Calculated properties

When the product complex of the gas-phase protolysis Rh(NH2)F5 + NH3 → Rh(NH2)2F4 + HF (doublet) is calculated with ωB97X-D3(BJ) (remark: spin-contaminated), the distance between the H and F atoms that become bonded in the reaction is 0.97 Å and the Mayer bond order for the hydrogen–fluorine bond established in the course of the reaction is 0.86.
We ran r2SCAN molecular dynamics on one impact of a neutral 50 eV Ar atom on fluorinated (1̄11)-oriented surface of monoclinic-phase HfO₂ with fluorine at 18.3 atoms per square nanometre (θ = 75°, impact parameters 1.62 Å to F at 0.6 Å above the top and 1.93 Å to F at 1.8 Å above the top, T = 0 K, depth z positive into the slab from the highest host atom, z < 0 above it) (remark: one trajectory, not a mean) and found that its instantaneous depth of the bombarding particle 25.9 fs into the trajectory is -2.94 Å, its instantaneous depth of the bombarding particle 30.1 fs into the trajectory is -2.78 Å, its instantaneous depth of the bombarding particle 51.8 fs into the trajectory is -2.31 Å, its instantaneous depth of the bombarding particle 70.3 fs into the trajectory is -2.38 Å, its instantaneous depth of the bombarding particle 88.8 fs into the trajectory is -3.13 Å and its instantaneous depth of the bombarding particle 113 fs into the trajectory is -4.34 Å.
When H on Mo₃Si(110), Si-terminated and precovered with 11.8 Si adatoms/nm² (periodic surface cell of 1.35 square nanometres) is calculated with rev-vdW-DF2 (remark: the surface itself rearranges), the smallest bond length between H of the adsorbate and Si of the surface is 1.51 Å.
When CH₃C(C)NC(CH₂)NC(CH₂)CH₂ on Al/Cu-terminated η2-CuAl(001) (axis setting b < c < a) is calculated with rev-vdW-DF2, the smallest bond length between C of the adsorbate and Al of the surface is 1.91 Å, the smallest bond length between C of the adsorbate and Cu of the surface is 2.15 Å, the smallest bond length between N of the adsorbate and Al of the surface is 1.96 Å, the longest C-C bond length in the adsorbate is 1.50 Å and the longest C-N bond length in the adsorbate is 1.41 Å.
When interstitial Ag in a-SiN:H with 20 at.% H (defect charge -1, E_F at mid-gap, mean over cells (lowest-energy site in each)) is calculated with HSE06 on r2SCAN geometries (remark: not checked against measurements; the glass is a bond-switching model), the incorporation energy relative to an isolated Ag atom is -0.20 eV.
When MoO₂I₂(a) → MoO₂I(a) + I(a) on the Mo(321) surface with a preadsorbed boron density of 16.2 atoms/nm² (periodic surface cell of 1.11 square nanometres) is calculated with harmonic transition-state theory on RPBE//rev-vdW-DF2 (remark: the search may have missed a lower arrangement of the layer; no saddle was found on the path; may be too fast, as any rise to the separated fragments isn't counted), the log10 of the reactive uptake coefficient per gas-surface collision at T = 300 °C is 0.0.
When the gas-phase ion-pair formation e⁻ + NbF5(PMe3) → NbF4(PMe3)⁺ + F⁻ + e⁻ is calculated with PBE0-D3(BJ)//ωB97X-D3(BJ) (remark: not checked against measurements), the 0 K thermochemical threshold energy is 8.57 eV.
When a Pt–Te defect pair (Pt_Si–Te_Si) in c-Si (charge +1, spin 1/2, about Cs symmetry, nucleus: Si with 4 Si at 2.35 to 2.36 Å, 5.88 Å from the atom with the most spin, mean of 2 alike) is calculated with HSE06, the local spin population from Voronoi analysis is 0.030 electrons, the s contribution to the site's PAW-sphere spin magnetisation is 0.003 electrons, the l = 1 component of the spin population in the atom's PAW sphere is 0.012 electrons and the atomic d spin population ρ_d (PAW sphere) is 0.001 electrons.
We ran PW6B95-D3(BJ)//ωB97X-D3(BJ) on the reactant complex of the gas-phase protolysis MoH2(EtCp)2 + HCOOH → MoH2(EtCp)(HCOO) + EtCpH (singlet; EtCpH: 1-ethylcyclopentadiene) (remark: not checked against measurements) and found that its ΔH_298 with respect to the isolated reactants is -39.8 kJ mol⁻¹.
We ran r2SCAN on HSE06 geometries on a Mg atom occupying a B lattice site (Mg_B) in c-BN (charge +1, spin 1, about C3v symmetry, nucleus: N with 3 B at 1.51 to 1.53 Å and 1 Mg at 1.85 Å, with the most spin, mean of 3 alike) (remark: probably depends on the cell's size; in a test radical the isotropic part was over 25% off the all-electron value) and found that its ¹⁴N isotropic hyperfine coupling constant is 6.71 MHz and its dipolar hyperfine coupling T of ¹⁴N (A∥ = A_iso + 2T) is 6.08 MHz.
We ran rev-vdW-DF2 on an ordered monolayer of the phosphonic acid C6H7O3P (R-PO(OH)2 → RPO3H* + H*, R = phenyl, H* on a surface anion) on clean RuO₂(110) (remark: not checked against measurements; r2SCAN+rVV10's magnetism here may be an artefact; a small difference, which magnifies errors; at one density or more, without spin, though the layer may be magnetic) and found that its energy change per molecule added on taking the packing density from 2.55 to 3.40 per nm² (negative if energy is released) is -1.9 eV.
We ran optB86b-vdW on r2SCAN geometries on Pd diffusion via vacancies in cubic Al1 Ru1 (space group Pm3̄m) (begun from Pd on an Al site and an Al vacancy, lowest pair configuration with Pd relocated to an Ru site) (remark: not checked against measurements; a structure wasn't relaxed in its final electronic state; a lower, disordered structure isn't counted; an upper bound; activation energies built on it missed their lab check) and found that its migration barrier in all three dimensions is 3.17 eV and its E_saddle,max (solute hops) − E_min (solute–vacancy pair) is 1.07 eV.
We ran DD-PBE0 on HSE06 geometries on O on P's site next to a vacancy of Ga in zinc-blende GaP (space group F-43m) (charge 0, spin 1, about C3v symmetry, nucleus: Ga with 4 P at 2.34 to 2.37 Å, 2.34 Å from the atom with the most spin, mean of 3 alike) (remark: the isotropic part lacks core polarization) and found that its ⁶⁹Ga isotropic hyperfine coupling is -19.2 MHz and its b(⁶⁹Ga) (axial hf term, A∥ = a + 2b) is 0.91 MHz.
When oxygen interstitial close to the amorphous Al₂O₃/amorphous SiO₂ interface (at a depth of 2.7 Å in amorphous Al₂O₃ from interface 1, bonded to 1 Al + 1 Si for q = 0 and to 3 Al for q = -2) is calculated with HSE06 (remark: one site in one model; a metastable level; the defect moves or rebonds away from this site; its depth differs with its charge; this method missed its lab check), the trap energy E_T − E_V for the 0/-1 transition, with respect to the a-Al₂O₃ valence band is 2.01 eV, the conduction band minimum of amorphous Al₂O₃ minus the (0/-1) charge transition level is 3.43 eV, the trap energy E_T − E_V for the 0/-1 transition, with respect to the a-SiO₂ valence band is 2.53 eV and the conduction band minimum of amorphous SiO₂ minus the (0/-1) charge transition level is 4.94 eV.
We ran HSE06 on vanadium (V, which isn't a vacancy) on Sn's site in rutile SnO2 (space group P42/mnm) (charge 0, spin 1/2, about D2h symmetry, nucleus: Sn with 6 O at 2.05 to 2.08 Å, 3.17 Å from the atom with the most spin, mean of 2 alike) (remark: the isotropic part lacks core polarization) and found that its tin-119 hyperfine tensor eigenvalue with the smallest absolute value is -429 MHz, its intermediate-magnitude principal component of the tin-119 hyperfine interaction is -431 MHz and its principal ¹¹⁹Sn hyperfine coupling constant of largest magnitude is -453 MHz.
We ran transition-state theory with Eckart tunneling on PBE0-D3(BJ)//ωB97X-D3(BJ) on the gas-phase ligand exchange Ru(dmpd)2 + AlCl3 → Ru(dmpd)Cl + Al(dmpd)Cl2 (dmpd: 2,4-dimethylpentadienyl) (remark: not checked against measurements; in ωB97M-V at 300 °C it's limited by the products' separation, so only an upper bound; overstated, as the saddle lies below the reactants) and found that its log10(k_∞/cm³ molecule⁻¹ s⁻¹) at 100 °C is -24.1, its log10(k_∞/cm³ molecule⁻¹ s⁻¹) at 200 °C is -20.5, its log10(k_∞/cm³ molecule⁻¹ s⁻¹) at 300 °C is -18.2 and its log10(k_∞/cm³ molecule⁻¹ s⁻¹) at 400 °C is -16.6.